Simulation summary

Q: What does MS-B86bl give for a sheet of MnC2O6 in R-3 (2 layers)?
A: The IP is 7.72 eV.